{"compound": "BP(110) on an Y2O3(110) substrate", "method": "r²SCAN+rVV10 with HSE06 band edges", "valence offset (film less substrate) [eV]": 2.81, "conduction offset (film less substrate) [eV]": -0.92}
{"compound": "BeSe(100) on a Pb3O4(100) substrate", "method": "r²SCAN+rVV10 with HSE06 band edges", "valence offset (film less substrate) [eV]": 0.76, "conduction offset (film less substrate) [eV]": 2.36}
{"compound": "Fm-3m HfO2(111) on P-3m1 ZrS2(0001)", "method": "r²SCAN+rVV10 with HSE06 band edges", "valence offset (film less substrate) [eV]": -0.13, "conduction offset (film less substrate) [eV]": 3.63}
{"compound": "P212121 Ag2SiO3(001) on P4/mmm K2PtCl4(001)", "method": "r²SCAN+rVV10 with HSE06 band edges", "valence offset (film less substrate) [eV]": 0.61, "conduction offset (film less substrate) [eV]": -0.44}
{"compound": "SrO2(001) on a HfO2(001) (Pbca) substrate", "method": "r²SCAN+rVV10 with HSE06 band edges", "valence offset (film less substrate) [eV]": 0.30, "conduction offset (film less substrate) [eV]": -1.00}
{"compound": "AlGaAs2(100) [zincblende (110)] on a ZnSe(110) substrate", "method": "hybrid DFT (HSE06)", "remark": "not checked against measurements", "valence offset (film less substrate) [eV]": 0.94, "conduction offset (film less substrate) [eV]": 0.36}
{"compound": "P2/c ScNbO4(110) on Fm-3m ZrO2(110)", "method": "r²SCAN+rVV10 with HSE06 band edges", "valence offset (film less substrate) [eV]": -0.51, "conduction offset (film less substrate) [eV]": -0.37}
{"compound": "RbTmO2(0001) on a SrAgP(10-12) substrate", "method": "r²SCAN+rVV10 with HSE06 band edges", "remark": "4f levels left out", "valence offset (film less substrate) [eV]": -0.32, "conduction offset (film less substrate) [eV]": 3.85}
{"compound": "BaGeF6(11-20) on a SrCuAs(0001) substrate", "method": "r²SCAN+rVV10 with HSE06 band edges", "valence offset (film less substrate) [eV]": -7.80, "conduction offset (film less substrate) [eV]": 0.23}
{"compound": "La2SiO5(010) on an InGaSb2(100) [zincblende (110)] substrate", "method": "r²SCAN+rVV10 with HSE06 band edges", "valence offset (film less substrate) [eV]": -3.79, "conduction offset (film less substrate) [eV]": 2.34}
{"compound": "Si2N2O(110) on a Cr2O3(01-12) substrate", "method": "r²SCAN+rVV10 with HSE06 band edges", "valence offset (film less substrate) [eV]": -0.25, "conduction offset (film less substrate) [eV]": 1.85}
{"compound": "Pnma SrCaSi(001) on Pnma SrCO3(100)", "method": "r²SCAN+rVV10 with HSE06 band edges", "valence offset (film less substrate) [eV]": 4.50, "conduction offset (film less substrate) [eV]": -1.06}
{"compound": "RbLuS2(0001) on a KN3(100) substrate", "method": "r²SCAN+rVV10 with HSE06 band edges", "valence offset (film less substrate) [eV]": 4.04, "conduction offset (film less substrate) [eV]": 1.76}
{"compound": "SiC(110) (F-43m) on a monoclinic Ga2O3(100) substrate", "method": "r²SCAN+rVV10 with HSE06 band edges", "valence offset (film less substrate) [eV]": 3.04, "conduction offset (film less substrate) [eV]": 1.10, "measured": "the interface of SiC with Ga2O3 (amorphous): valence band offset = 2.8 eV (SiC's edge is the higher, amorphous Ga2O3 with 6H-SiC, by PVD, XPS Kraut method), conduction band offset = 0.89 eV (SiC's edge is the higher, amorphous Ga2O3 with 6H-SiC, by PVD, XPS Kraut method)"}
{"compound": "SrV2O6(001) on a MgTi2O5(001) substrate", "method": "r²SCAN+rVV10 with HSE06 band edges", "valence offset (film less substrate) [eV]": -0.27, "conduction offset (film less substrate) [eV]": -0.52}
{"compound": "ZrOS(110) on a CaCN2(11-20) substrate", "method": "r²SCAN+rVV10 with HSE06 band edges", "valence offset (film less substrate) [eV]": -0.25, "conduction offset (film less substrate) [eV]": -1.62}
{"compound": "F-43m GaP(100) on P-4m2 InGaP2(001) [zincblende (100)], fit 3", "method": "r²SCAN+rVV10 with HSE06 band edges", "remark": "not checked against measurements", "valence offset (film less substrate) [eV]": -0.11, "conduction offset (film less substrate) [eV]": 0.32}
{"compound": "F-43m InP(110) on I-42d ZnSnP2(110)", "method": "r²SCAN+rVV10", "remark": "not checked against measurements", "valence offset (film less substrate) [eV]": -0.07, "conduction offset (film less substrate) [eV]": -0.31}
{"compound": "Pm-3m SrTiO3(110) on Pnma Sn2S3(101)", "method": "r²SCAN+rVV10 with HSE06 band edges", "valence offset (film less substrate) [eV]": -2.26, "conduction offset (film less substrate) [eV]": -0.14}
{"compound": "Fm-3m PbSe(100) on P42/mnm GeO2(100)", "method": "r²SCAN+rVV10 with HSE06 band edges", "valence offset (film less substrate) [eV]": 4.10}
{"compound": "F-43m BeTe(110) on Fd-3m Si(110)", "method": "hybrid DFT (HSE06)", "valence offset (film less substrate) [eV]": -0.29}
{"compound": "MgTe2(100) on a CaO2(001) substrate", "method": "r²SCAN+rVV10 with HSE06 band edges", "valence offset (film less substrate) [eV]": 1.22, "conduction offset (film less substrate) [eV]": -2.15}
{"compound": "HfSiO4(100) on an Y2SiO5(10-1) substrate", "method": "r²SCAN+rVV10 with HSE06 band edges", "valence offset (film less substrate) [eV]": -0.22, "conduction offset (film less substrate) [eV]": 0.51}
{"compound": "P21/c Ag2SiS3(10-1) on P21/m PbTi3O7(001)", "method": "r²SCAN+rVV10 with HSE06 band edges", "valence offset (film less substrate) [eV]": 0.21, "conduction offset (film less substrate) [eV]": -0.57}